First-principles data

At the DFT-PBEsol level, the point defect Ir_{Ti} in LiNbO3-type zinc metatitanate (R3c, no. 161) (1 in 8) shows a M_tot per cell of 1 Bohr magnetons. According to mBEEF, CdMgCs2SbAs (I212121, no. 24) has a formation energy per atom of -0.59 eV atom⁻¹. According to r2SCAN+rVV10, the neutral point defect V_{Au} in InAuBa2O4 (P4/mmm, no. 123) (32-atom cell, from the pure elements) has an E_form of 2.16 eV. According to optB88-vdW, a film, in (100) orientation, of PdNb (about 9 Å thick (on the ordered crystal's own axes), with Ta for the outermost Nb) has an electron work function of 4.76 eV. According to hybrid DFT (HSE06), the (010) surface of MgBeCd2Te4 (Cm) (11.0 Å film) has a computed minimum direct energy gap of 2.596 eV. According to DFT (r2SCAN), the neutral point defect V_{Sc} (3-fold site) in Sc3C (R-3m, no. 166) (36-atom cell, Sc-rich) has an E_form of 3.94 eV. According to hybrid DFT (HSE06), the point defect Ag_{Pd} in PdLa (Pnma, no. 62) (1 in 16) has a substitutional energy of 1.40 eV. According to PET-OMat-S (machine-learned potential), the neutral point defect V_{Al} in Al2Fe5 (R-3m, no. 166) (28-atom cell, Fe-rich) has an E_form of 1.74 eV. At the DFT-PBEsol level, the neutral point defect Cr_{Ir} (site 2 of 2) in Ir6CrTi (P-6m2, no. 187) (24-atom cell, from the pure elements) shows an E_form of 0.54 eV. According to DFT (LDA), Ni2La2Ca (Cmmm, no. 65) has a DOS near EF (about ±0.2 eV) of 0.939 states/eV per atom. At the r2SCAN+D3(BJ) level, a neutral Zn vacancy (site 2 of 4) in CdZnSSe (R3m) (48-atom cell) (remark: doubtful: the moment doesn't fit the electron count, so bands are partly filled on this k-mesh) shows a M_tot per cell of 1.246 Bohr magnetons and a largest on-site spin moment of 0.322 Bohr magnetons. According to DFT (r2SCAN), the (010) face of Y6Sb5Se (C2/m, no. 12) (6.4 Å film) has a computed band gap of 0.00 eV. At the DFT (r2SCAN) level, the (010) face of PdPt3V2 (Cmmm, no. 65) (11.4 Å film) (remark: doubtful) shows an electron work function of 4.93 eV. According to HSE12, alpha-molybdenum diboride has a DOS near EF (about ±0.4 eV) of 0.367 states/eV per atom. At the revTPSS level, Sc3SiC (Pm-3m, no. 221) shows a DOS near EF (about ±0.4 eV) of 0.427 states/eV per atom. According to DFT-PBEsol, the (010) face of Ni6PdFe3 (P21/m, no. 11) (8.1 Å film) has an electron work function of 5.10 eV. According to PET-OMat-S (machine-learned potential), the point defect Zn_{Hg} in cubic mercuric fluoride (1 in 16) has a substitutional energy of -2.35 eV. At the rVV10 level, an atomically thin sheet of neptunium triiodide (Cmcm, no. 63) (2 layers) shows an E_vac − E_VBM of 5.07 eV. According to DFT (r2SCAN), Sn2Pb6Te3SSe4 (Cm, no. 8) has a hole effective mass (harmonic mean over directions) of 0.167 m0 and a ΔE_mix vs. R-3m Pb3SnS2Se2 and R-3m Pb3SnTe2Se2 of 7.16 meV/atom. At the PET-OMAD-S (machine-learned potential) level, a neutral Si vacancy (site 13 of 13) in GeSi13 (Cm) (28-atom cell, Ge-rich) shows an E_form of 3.14 eV. At the DFT (LDA) level, Se substituting for As in Al4N2PAs (P3m1) (1 in 4) shows a DOS near EF (about ±0.4 eV) of 0.132 states/eV per atom. According to DFT (r2SCAN), Cu3CaSiGe3O12 (R-3, no. 148) has a net magnetization of 0.15 Bohr magnetons per atom. According to PET-OMAD-S (machine-learned potential), the neutral point defect N_{Zn} in ZnTi3N (P63/mmc, no. 194) (30-atom cell, from the pure elements) has an E_form of -0.35 eV. At the DFT-PBEsol level, Al2La8Ge (C2/m, no. 12) shows a DOS near EF (about ±0.4 eV) of 1.097 states/eV per atom, an isotropic shear modulus μ (Hill approximation) of 11.85 GPa, a Young's modulus (Voigt–Reuss–Hill average) of 32.50 GPa, a ν (Hill average) of 0.371, a vL (polycrystal) of 3.020 km/s and a transverse sound velocity vt of the polycrystalline aggregate of 1.367 km/s. At the hybrid DFT (HSE06) level, the neutral point defect V_{As} (site 1 of 2) in Y4As3Te (P63/mmc, no. 194) (48-atom cell) shows a DOS near EF (about ±0.4 eV) of 0.259 states/eV per atom. According to DD-r2SCANH, GaScY2N4 (C2/m, no. 12) has a computed largest eigenvalue gap in the neighborhood of the Fermi level of 1.707 eV and a computed E_LUMO − E_HOMO of 1.707 eV. At the hybrid DFT (HSE06) level, AlAu6MgBa2 (R-3m, no. 166) (remark: doubtful: it includes the strain energy of another functional's geometry) shows a formation energy per atom of -0.57 eV atom⁻¹. According to hybrid DFT (HSE06), the neutral point defect Ga_{i} in Ga2Ba4O (P21/m, no. 11) (28-atom cell) has a DOS near EF (about ±0.4 eV) of 0.535 states/eV per atom. At the DFT (r2SCAN) level, Ca3SiO5 (P63mc) shows a cell parameter a of 7.193 Å and a cell length c of 5.464 Å. At the DFT (r2SCAN) level, Mo3W4 (C2/m, no. 12) shows a cell parameter a of 9.485 Å, a b-axis lattice constant of 4.470 Å, a cell length c of 5.242 Å, a crystallographic density Dx of 15.37 g/cm³, an average nearest-neighbor distance of 2.733 Å and an interaxial angle β in the conventional cell of 95.79 deg. According to hybrid DFT (HSE06), the (001) face of manganese metagermanate (C2/c, no. 15) (10.3 Å film) (remark: not the ground state) has an electron affinity (EA) of 3.78 eV. According to BLYP, a neutral Sb vacancy (8-fold site) in La4Sb3O4 (C2) (33-atom cell, from the pure elements) (remark: doubtful: it includes the strain energy of another functional's geometry) has an E_form of -0.61 eV.